## Nb(110)/tetragonal zirconia-type ZrO2(001)
r2SCAN+rVV10 results
interfacial distance: 1.40 Å

## V(110)/Sr2TiO4(001)
r2SCAN+rVV10 results
interfacial distance: 2.25 Å

## Sb(0001)/SnO2(110)
r2SCAN+rVV10 results
interfacial distance: 2.05 Å

## Ir(001) on HfO2(−111) (baddeleyite structure)
r2SCAN+rVV10 results
interfacial distance: 1.57 Å

## Ni(001)/baddeleyite-type HfO2(−111)
r2SCAN+rVV10 results
interfacial distance: 1.38 Å

## Ir(001)/KTaO3(110)
r2SCAN+rVV10 results
interfacial distance: 1.92 Å

## Hf(0001)/tetragonal zirconia-type HfO2(001)
r2SCAN+rVV10 results
interfacial distance: 1.45 Å

## Re(0001) on Nb2O5(110) (B-type pentoxide structure)
r2SCAN+rVV10 results
interfacial distance: 1.25 Å

## Sc(0001) on CaF2(111) (fluorite structure)
r2SCAN+rVV10 results
interfacial distance: 2.04 Å

## V(110)/β-gallia-type Al2O3(100)
r2SCAN+rVV10 results
interfacial distance: 2.27 Å

## Os(0001)/TiC(110)
r2SCAN+rVV10 results
interfacial distance: 1.48 Å

## V(110)/SrHfO3(001)
r2SCAN+rVV10 results
interfacial distance: 1.39 Å

## Rh(111) on ZnO(11−20) (wurtzite structure)
r2SCAN+rVV10 results
interfacial distance: 2.08 Å

## Ni(001)/SnO2-terminated BaSnO3(001)
r2SCAN+rVV10 results
interfacial distance: 1.72 Å

## NiAl(110)/TiO2-terminated BaTiO3(001)
r2SCAN+rVV10 results
interfacial distance: 2.02 Å

## Ni(111) on S-ended Ti2SC(0001) (211 MAX structure)
r2SCAN+rVV10 results
interfacial distance: 1.89 Å

## Rh(001) on MgGa2O4(001) (spinel structure)
r2SCAN+rVV10 results
interfacial distance: 2.20 Å

## Ta(110)/baddeleyite-type HfO2(001)
r2SCAN+rVV10 results
interfacial distance: 1.43 Å

## RuAl(110)/polar orthorhombic hafnia-type ZrO2(110)
r2SCAN+rVV10 results
interfacial distance: 1.80 Å

## Pt(111) on LaGaO3(120) (orthorhombic perovskite structure)
r2SCAN+rVV10 results
interfacial distance: 1.90 Å

## Cr(110)/Mg2SiO4(100)
r2SCAN+rVV10 results
interfacial distance: 2.11 Å

## Ni(001)/Y2SiO5(001)
r2SCAN+rVV10 results
interfacial distance: 2.05 Å

## V(110)/Hf-terminated SrHfO3(010)
r2SCAN+rVV10 results
interfacial distance: 1.45 Å

## Ni(001)/MgGa2O4(001)
r2SCAN+rVV10 results
interfacial distance: 2.07 Å

## Ni(001)/Ca-terminated CaZrO3(010)
r2SCAN+rVV10 results
interfacial distance: 2.20 Å

## Ir(001) on Zr-ended CaZrO3(010) (orthorhombic perovskite structure)
r2SCAN+rVV10 results
interfacial distance: 2.04 Å

## Ta(110)/YTaO4(010)
r2SCAN+rVV10 results
interfacial distance: 1.42 Å

## Ta(110)/baddeleyite-type ZrO2(001)
r2SCAN+rVV10 results
interfacial distance: 1.38 Å

## Mo(110)/Sc2Si2O7(111)
r2SCAN+rVV10 results
interfacial distance: 1.52 Å

## Pt(001)/ThO2(110)
r2SCAN+rVV10 results
interfacial distance: 2.26 Å

## Zr(0001)/ThO2(111)
r2SCAN+rVV10 results
interfacial distance: 1.27 Å

## Y(0001) on YF3(001) (β-YF3 structure)
r2SCAN+rVV10 results
interfacial distance: 1.98 Å